Simulation summary

At the PBE0-D3(BJ) on r2SCAN+rVV10 geometries level, the reaction Ge-Ge + H2S → Ge-SH + H-Ge of one molecule with one Ge-Ge bond in amorphous-phase GeSe (mean over 3 typical bonds) (remark: barely checked against measurements; a learned potential made the glass; probably about 0.2 eV too low, to judge by coupled cluster on molecules; many such bonds gave no path; at some sites the attacked bond doesn't fully break; at some sites it includes the molecule's move from another atom, where it may react more easily) shows an ETS − E(lowest state of the molecule beside the bond) of 0.79 eV.

At the DD-PBE0 on HSE06 geometries level, C on N's site next to O on N's site in wurtzite AlN [P63mc] (charge -1, spin 1/2, about Cs symmetry, nucleus: Al with 4 N at 1.87 to 1.90 Å, 3.13 Å from the atom with the most spin, mean of 2 alike) (remark: this charge is never the stable one) shows a ²⁷Al CQ of 1.93 MHz and a net spin within the atom's Voronoi cell of 0.010 electrons.

According to r²SCAN, the AlSb (100) surface [#216] (18.5 Å slab, with a stepped cut in a cell of 6.18 × 6.18 Å, for the Al atom 0.23 Å below the outermost atom) (remark: the clean faces are a reconstruction, which may need heat to form; may depend on the slab's thickness) has a Bader effective charge Q of 1.39 e and a nearest Al–Sb separation of 2.513 Å.

According to GGA-PBEsol, perovskite SrTiO3 with 1 Na for Sr and 1 Ta for Ti in 8 formula units (one quasi-random cell, stress-free) (remark: not checked against measurements) has an excess energy over a mechanical mixture of 0.875 perovskite SrTiO₃ and 0.125 perovskite NaTaO₃ of 29.2 meV per formula unit.

At the HSE level, the W vacancy in 2H-WSe₂ (net spin 3 μB at charge -1 and 2 μB at charge -2) (remark: the spin is unsure; a lower electronic state was found; an unsure charge correction; such values missed their lab check) shows a lattice relaxation energy in charge state -1, starting from the relaxed structure of charge state -2 of 0.14 eV, a SHR in charge state -1, from the geometry of charge state -2 of 12, an energy of the effective phonon mode at charge -1, 1D configuration coordinate for the -1/-2 transition of 11 meV, a lattice relaxation energy in charge state -2, starting from the relaxed structure of charge state -1 of 0.15 eV, a SHR in charge state -2, from the geometry of charge state -1 of 14 and an energy of the effective phonon mode at charge -2, 1D configuration coordinate for the -1/-2 transition of 11 meV.

According to RPBE ΔSCF on r2SCAN+rVV10 geometries, a Br atom (bonded to 3 W of the surface; one of 2 alike) of reacted Br2 (split into 2 × Br (on W)) on bare W(110) slab (coverage 0.88 per nm²) (remark: its lab check passed, but had no case like this; other products may be lower) has a Br 3d5/2 core-level binding energy (CLBE, Fermi-level reference, aligned to one measured peak) of 69.91 eV.

According to r²SCAN, diamond (Fd-3m) with Ge on 3.12% of the C sites (5.5×10²¹ cm⁻³) (periodic array of neutral dopants, at the undoped r2SCAN lattice, no spin-orbit coupling) (remark: not checked against measurements) has a conduction-band velocity normalised to the undoped value, after correction for supercell folding, at the energy to which one electron per dopant would fill the band of 0.97, a retained spectral weight (unfolded conduction band, at the level for 1 electron/dopant) of 89 %, a Ge contribution to the conduction band at the energy reached by filling it with one electron per dopant of 7.1 % and a projection of the pristine host conduction band onto the atom the dopant replaces, at the Fermi energy assuming one electron per dopant of 3.1 %.

According to GGA-PBEsol, wurtzite GaN with Be on 25% of the cation sites and Zr on 25% of the cation sites (stress-free, one quasi-random Ga24Be12Zr12N48 cell, single domain) (remark: the same calculation in r2SCAN+rVV10 missed its lab check) has a piezoelectric modulus d33 of 10.9 pm/V, a piezoelectric modulus d31 of -4.3 pm/V, a piezoelectric modulus d15 of -1.9 pm/V and an effective d33,f of a film clamped by its substrate, along c of 6.87 pm/V.

At the r²SCAN level, an O atom (bonded to 2 Ga and 1 Zn; 3.06 Å from the defect) at interstitial H (charge -1; as a hydroxyl; nearest metals Ga at 2.4 Å, Zn at 2.5 Å, Zn at 2.7 Å, Ga at 3.2 Å and Ga at 3.2 Å) in amorphous Ga-Zn oxide (Ga:Zn = 2:1) (remark: not checked against measurements; a learned potential made the glass; metals trap two of the electrons; without the cell's charged background, about 0.2 eV higher per unit of positive charge; with the core hole its sign may differ) shows an initial-state contribution to the O 1s binding energy shift from the average over O atoms in the defect-free film of -0.10 eV and a defect-induced initial-state shift in the O 1s binding energy of the same atom of -0.21 eV.

At the r²SCAN level, Hf migration by the interstitial mechanism in theta-Al2O3 [C2/m] (path: the lowest for long-range travel along one line, charge +2) (remark: depends on the cell's size; not checked against measurements) shows an E_mig of 2.69 eV.

According to r²SCAN, Li_Nb in a-Ni₆₀Nb₄₀ (mean over sites) (remark: not checked against measurements; a learned potential made the glass; only 2 sites gave a value) has an E_sub (vs. bulk Li and bulk Nb) of 0.88 eV.

According to r2SCAN ΔSCF, interstitial H complexed with a Ti substitutional on Si in 4H-SiC [#186] (4H polytype, charge -1, on the Si site with 4 C at 1.88 to 1.89 Å, atom: C with 3 Si at 1.84 to 1.86 Å and 1 Ti at 2.02 Å, 2.0 Å from the defect) (remark: such values missed their lab check) has a C 1s core-level shift relative to the same site in the perfect crystal of -1.05 eV, a ΔEB(C 1s) relative to the perfect-crystal C site average of -1.07 eV, a C 1s initial-state CLS vs. the equivalent site in defect-free bulk of -0.89 eV and a final-state term of the C 1s CLS (referenced to the equivalent site in the defect-free bulk) of -0.16 eV.

At the rev-vdW-DF2 level, adsorbed cyclo-CCH₂CH₂CHCHCHCH₂CH on the (100) surface of iridium shows a q_ads (Bader) of -0.09 e, a work-function difference between the surface with and without the adsorbate, one adsorbate per 1.19 nm² of -1.28 eV and a highest harmonic wavenumber of the adsorbate of 2991 cm-1.

According to RPBE, Ru diffusion along the Σ9 (221)[1-10] symmetric tilt grain boundary in fcc Rh (remark: the same calculation in r2SCAN missed its lab check) has an Em of the substitutional Ru–Rh vacancy pair along [11̄0] of 0.95 eV, an Em of the substitutional Ru–Rh vacancy pair along [114̄] of 0.96 eV, an Em of the Ru interstitial/interstitialcy along [11̄0] of 0.91 eV and an Em of the Ru interstitial/interstitialcy along [114̄] of 1.25 eV.

According to HSE, N on O's site next to Y on Hf's site in HfSiO4 [I41/amd] (charge 0, spin 1, about Cs symmetry, nucleus: Hf with 7 O at 2.04 to 2.30 Å and 1 N at 2.23 Å, 2.23 Å from the atom with the most spin) (remark: the isotropic part lacks core polarization) has an A_iso(¹⁷⁷Hf) of -15.9 MHz and an axial part (A∥ − A_iso)/2 of the ¹⁷⁷Hf hyperfine tensor of -0.71 MHz.

According to RPBE//rev-vdW-DF2, the splitting of surface-bound Si₂H₆ into 2 surface-bound SiH₃ fragments on ruthenium(101̄5) with a pre-existing silicon coverage of 5.9 atoms per nm² (1.35 nm² cell) (remark: an adsorbate has partly split; an adsorbed state may be short-lived; it may split as it lands) has a barrier height from the adsorbed reactant to the transition state of 0.26 eV.

At the optB88-vdW//rev-vdW-DF2 level, *CH₃CCH → *CH₃CC + *H on Ni₂Al₃(101̄1) (Al-terminated) (remark: not checked against measurements) shows a ΔrE for separately adsorbed species of 0.46 eV.

At the PBEsol ΔSCF on r2SCAN+rVV10 geometries level, a surface Cu atom (bonded to 9 Cu, and to Si of the adsorbate; level with the adsorbate-free surface's top heavy atom; one of 2 alike) beside reacted SiH3(OH) (split into H3OSi (on Cu) and H (on Cu)) on bare Cu(111) slab (coverage 1.14 per nm²) (remark: its lab check passed, but had no case like this; other products may be lower) shows a Cu 2p3/2 core-level binding energy (CLBE, Fermi-level reference, aligned to one measured peak) of 932.86 eV and a Cu 2p3/2 chemical shift referenced to the substrate's own Cu 2p3/2 line of 0.05 eV.

According to GGA-PBEsol, ZnO in the NaCl (B1) structure with 4.17% yttrium on the metal sites and compensating metal vacancies on 2.08% of them (stress-free, one quasi-random Zn45Y2O48 cell) (remark: the same calculation in HSE06 missed its lab check) has a calculated VBM–CBM gap (counting any defect levels) of 0.94 eV.

According to r2SCAN on r2SCAN+rVV10 geometries, the reaction Sr-O + HF → Sr-F + H-O of one molecule with one Sr-O bond in amorphous-phase SrTiO₃ (at one 2.65 Å bond picked as typical, with the attacked Sr bonded to 7 O, and the leaving O to 1 Ti and 3 Sr at angles of 101°, 116° and 125° to the bond) (remark: the same calculation in r2SCAN+rVV10 missed its lab check on reaction energies; a learned potential made the glass; other bonds change too; the search is unsure in glasses with a metal; the molecule falls apart with no barrier) has a ΔEr with respect to the isolated gas molecule and the empty glass host (exothermic if < 0) of -0.89 eV.

At the r2SCAN+rVV10//rev-vdW-DF2 level, the reaction Al(hfac)Cl* → AlCl* + hfac* on Al/Cu-terminated η2-CuAl(001) (axes b < c < a) (hfac: hexafluoroacetylacetonate) (remark: the same calculation in rev-vdW-DF2 missed its lab check; the saddle has no imaginary mode on a rigid slab; the barrier may be too low, as DFT didn't follow the whole path) shows a barrier height from the adsorbed reactant to the transition state of 2.05 eV.

At the r2SCAN-D4//ωB97X-D3(BJ) level, the gas-phase ion-pair formation e⁻ + Sc(tBu)Cl2 → Sc(tBu)Cl⁺ + Cl⁻ + e⁻ (remark: not checked against measurements) shows a thermochemical threshold Eth(0 K) of 7.51 eV.

At the RPBE on r2SCAN geometries level, the recoil ejection of TiO2 from the surface of bare TiN(100) modified by O replacing N (5.6 per square nanometre) (kick along the outward normal to the group TiO2 as a whole with ligands that it shared with its neighbours, which has 3 Ti-N and 8 O-Ti bonds to the surface and whose Ti lies 0.27 Å below the highest atom, 0.71 nm² cell at 0 K) (remark: not checked against measurements) shows an energy required to fully detach neutral TiO₂ without re-optimisation of either fragment of 14.18 eV.

According to rev-vdW-DF2, an ordered monolayer of C6H6O (R-OH → RO* + H*, R = phenyl, H* on a surface anion) on bare monoclinic WO3(001) (3.69 molecules per nm², 2 per cell) (remark: this kind of calculation missed its lab check; protons moved, so the layer isn't quite the equation's product) has a molecular layer thickness, taken as the vertical distance from the uncoated surface's top atom to the layer's top atom, H not counted of 3.2 Å.

At the ωB97M-V//ωB97X-D3(BJ) level, gaseous MgCp(tBu) (name: (tert-butyl)(cyclopentadienyl)magnesium) (remark: not checked against measurements) shows an ionisation energy (vertical) of 7.76 eV and an IE_ad of 6.99 eV.

According to r²SCAN, interstitial I in RuAl [#221] (most stable site, I takes a site of Al and pushes that atom out, I next to 8 Ru and 5 Al, host Al displaced off the lattice sites, I taken from HI with release of H2) (remark: not checked against measurements; the lowest interstitial has a host atom off its site, which may take a high barrier to reach; the small cell strains the interstitial, raising its energy) has a solution energy without ZPE correction of 8.42 eV and a heat of solution with zero-point correction of 8.44 eV.

At the r2SCAN+rVV10 level, zinc blende GaN doped with 16.7% Sb on the cation sites (stress-free, one quasi-random Ga40Sb8N48 cell) (remark: not checked against measurements; sensitive to the k-mesh or electronic state) shows an energy above the wurtzite phase of 6.6 meV per formula unit.

At the RPBE level, Zr at a Σ = 19 (116)[11̄0] symmetric tilt GB in body-centred cubic Mo (one solute atom per 0.61 nm²) (remark: only its sign in r2SCAN was checked against measurements) shows a ΔW_sep per solute atom (Rice-Wang), solute at the most stable site of either fracture surface, negative for embrittlement of 0.24 eV.

At the HSE06 on r2SCAN geometries level, a Ga atom (bonded to 4 O; 3.49 Å from the defect) at interstitial H (charge -1; as a hydroxyl; nearest metals Ga at 2.5 Å, Ga at 2.6 Å, In at 2.6 Å, Ga at 2.8 Å and In at 2.8 Å) in amorphous In-Ga oxide (In:Ga = 1:2) (remark: such values missed their lab check; a learned potential made the glass; metals trap two of the electrons, and in HSE06 such forms are almost never as stable as charge +1; includes a lasting rearrangement of the glass) shows a C_Q (e²qQ/h) of ⁷¹Ga of 25.0 MHz.

According to r²SCAN, interstitial F complexed with a Li substitutional on Zn in InGaZnO₄ [#10] (with its cations ordered, net spin 2 μB at charge 0 and 1 μB at charge -1) (remark: the same atoms are lower as another defect) has a mass-weighted lattice relaxation ΔQ between the 0 and -1 charge states of 3.42 amu^½ Å and a largest shift in atomic position between the relaxed 0 and -1 charge states of 0.22 Å.

At the RPBE level, a single Mo adatom on Ti(0001) under 3% of biaxial tension (remark: not checked against measurements; functionals disagree on its spin) shows an Ea for hopping along the fast-diffusion direction of 0.146 eV and an exchange diffusion barrier with a surface atom of 0.486 eV.

According to CCSD(T)//ωB97X-D3(BJ), the gas-phase dissociative electron attachment e⁻ + GaCl(NEt2) → GaCl + NEt2⁻ (remark: not checked against measurements) has a thermochemical threshold Eth(0 K) of 0.17 eV.